Computed values

optB86b-vdW predicts that PdAu2Zn5 (I4/mmm) (remark: doubtful: it includes the strain energy of another functional's geometry) has a ΔH_f of -0.25 eV atom⁻¹.

rev-vdW-DF2 gives Cl2 Pb1 S1 Sr1 (P2/m, monoclinic) a computed E_g^dir of 2.340 eV.

mBJ predicts that Ga4 Mn1 O8 Zn1 (F-43m, cubic) has a maximum atom-resolved spin moment of 4.487 μ_B.

r²SCAN gives Fe1 In1 Nb1 Ru1 (F-43m, cubic) (biaxially strained by +3% in the (001) plane) a volume of 15.7 A^3/atom.

PET-OMAD-S (machine-learned potential) gives Al1 As1 P2 Sb2 (I4/mmm, tetragonal) a ΔH_f of -0.01 eV atom⁻¹.

MACE-MPA-0 (machine-learned potential) predicts that Mo1 Ru8 (I4/mmm, tetragonal) has a volume of 14.2 A^3/atom.

AK13 predicts that Sc6WO12 (R-3) (at 1.5 GPa) (remark: doubtful) has an electron effective mass of 5.95 m0.

HLE16 predicts that Cd1 F6 K2 Zn1 (Fm-3m, cubic) (with the lattice vectors of Rb2CdZnF6) has a computed energy band gap of 6.28 eV.